Calculated properties

Compound  Symmetry  System  Functional  Remark  Result
Sc3RuRh2Al3  P-62m  -  r²SCAN  -  resistivity × MFP, worst axis 16.8 ×10⁻¹⁶ Ω m²
Ti2Zn2Al7  C2/m  -  r²SCAN  -  DOS at E_F 0.32 per eV per atom
cubic SrCaMgGa  F-43m  -  r²SCAN  -  DOS at E_F 0.57 per eV per atom
cubic silver hexafluoroantimonate (AgSbF6)  Fm-3m  -  HSE06  -  calculated min. direct gap 3.56 eV; calculated band gap with SOC 3.48 eV; calculated lowest direct energy gap with spin–orbit effects 3.48 eV
SrSeO4  P21/c  -  r²SCAN  -  V_zz at the Sr nucleus 4.51 ×10²¹ V/m²; quadrupole asymmetry parameter for strontium 0.35; magnitude of e²qQ/h at the Sr site 33.3 MHz; highest nuclear quadrupole resonance frequency of strontium 5.49 MHz; V_zz at the Se nucleus -0.98 ×10²¹ V/m²; quadrupole asymmetry parameter for selenium 0.44
rhombohedral Ba3SrIrO6  R-3c  -  r2SCAN shifted to the HSE06 gap  -  zero-frequency electronic refractive index 2.22; ε_∞ 4.92; n at 589 nm 1.88; optical birefringence (λ → ∞) 0.142; 589 nm birefringence 0.272; lowest photon energy with direct absorption coefficient α_dir ≥ 1 μm⁻¹ 1.50 eV
rhombohedral K4HgBi2  R-3m  -  r2SCAN+rVV10  -  shortest Hg–Bi bond length 2.74 Å; shortest K–Bi bond length 3.54 Å
cubic sodium tetraselenophosphate  -  -  r²SCAN  -  avg. Bader charge (Na) 0.86 e; avg. Bader charge (P) 0.51 e; avg. Bader charge (Se) -0.77 e
monoclinic Na2CeGeTe4  P2/m  -  r2SCAN+rVV10 shifted to the HSE06 gap  -  calculated absorption threshold measured from the band-gap energy 0.12 eV; lowest photon energy with direct absorption coefficient α_dir ≥ 10 μm⁻¹ 1.35 eV; absorption coefficient at 589 nm from direct transitions 21 per μm; ideal PCE at 0.5 μm absorber thickness (direct transitions only) 24.3 %
triclinic Rh3PtSn  P-1  -  r²SCAN  -  shortest Rh–Pt bond length 2.68 Å; shortest Rh–Sn bond length 2.69 Å; Rh–Rh nearest-neighbor distance 2.73 Å
monoclinic NaTl3Fe2Cl8  C2  -  HSE06  -  calculated bandgap 3.76 eV
Fr2BrCl7  I4/mmm  -  r2SCAN+rVV10 shifted to the HSE06 gap  -  ordinary-ray index of refraction at a wavelength of 589 nm 2.59; RI at 589 nm (along c) 2.26
orthorhombic V6MoIr  Amm2  -  r²SCAN  -  stiffness matrix element C11 335 GPa; stiffness matrix element C12 152 GPa; stiffness matrix element C13 217 GPa; stiffness matrix element C22 383 GPa; stiffness matrix element C23 158 GPa; stiffness matrix element C33 343 GPa
tetragonal FePdGa2  P4/mmm  -  r²SCAN  -  stiffness matrix element C11 197 GPa; stiffness matrix element C12 106 GPa; stiffness matrix element C13 111 GPa; stiffness matrix element C33 198 GPa; stiffness matrix element C44 73.1 GPa; stiffness matrix element C66 84.5 GPa
tetragonal Sc3Ir4Zn  P4/mmm  -  r²SCAN  metallic, and in good metals electrons carry most of the heat  B/G 2.10; longitudinal elastic wave velocity (v_l) 4.93 km s⁻¹; transverse speed of sound 2.66 km s⁻¹; average sound velocity 2.97 km s⁻¹; θ_D 352 K; minimal lattice thermal conductivity (k_min) 0.91 W/m-K
Ge7Si9  Pm  -  r2SCAN shifted to the HSE06 gap  -  zero-frequency electronic refractive index 3.50; ε_∞ 12.2; n at 589 nm 4.10; optical birefringence (λ → ∞) 0.012; 589 nm birefringence 0.030; lowest photon energy with direct absorption coefficient α_dir ≥ 1 μm⁻¹ 2.34 eV
rhombohedral Ag2NpI6  R3  -  r2SCAN+rVV10  -  maximum integrated spin magnetization within an atomic sphere 3.19 μB
triclinic Sr2RhRuO8  P1  Ru-99 Mossbauer data  r²SCAN  -  isomer shift (IS) at the Ru site relative to Ru metal 0.53 mm/s; Ru quadrupole coupling constant 0.57 mm/s; V_zz at the Ru nucleus 7.37 ×10²¹ V/m²; quadrupole asymmetry parameter for ruthenium 0.13
monoclinic YAgW2O8  C2/m  -  r²SCAN  -  V_zz at the Ag nucleus -8.00 ×10²¹ V/m²; quadrupole asymmetry parameter for silver 0.31; V_zz at the Y nucleus -5.38 ×10²¹ V/m²; quadrupole asymmetry parameter for yttrium 0.27
Sc5Ru4Zn  P4/mmm  -  r²SCAN  -  V_zz at the Zn nucleus -2.04 ×10²¹ V/m²; quadrupole asymmetry parameter for zinc 0.00; magnitude of e²qQ/h at the Zn site 6.02 MHz; highest nuclear quadrupole resonance frequency of zinc 1.80 MHz
tetragonal GdYCr2O8  I-4m2  -  r2SCAN+U  -  Gd 5d electron count per atom (filled states) 1.1; normalized first moment of the occupied Gd 5d projected density of states about the VBM -4.71 eV; Gd 4f electron count per atom (filled states) 7.0; normalized first moment of the occupied Gd 4f projected density of states about the VBM -3.99 eV; Y 4d electron count per atom (filled states) 1.1; normalized first moment of the occupied Y 4d projected density of states about the VBM -4.75 eV
orthorhombic CoNi5Al6  Cmmm  -  r²SCAN  metallic, and in good metals electrons carry most of the heat  B/G 1.88; longitudinal elastic wave velocity (v_l) 7.00 km s⁻¹; transverse speed of sound 3.91 km s⁻¹; average sound velocity 4.35 km s⁻¹; θ_D 570 K; minimal lattice thermal conductivity (k_min) 1.6 W/m-K
tetragonal Ce2Rh2Tl  P4/mbm  -  r²SCAN  -  volume per atom 21.8 Å³/atom
monoclinic LiMnGe2O6  C2/c  -  r2SCAN+U shifted to the HSE06 gap  -  zero-frequency electronic refractive index 1.84; ε_∞ 3.40; n at 589 nm 1.88; optical birefringence (λ → ∞) 0.142; 589 nm birefringence 0.163; Abbe number (ν_d) 29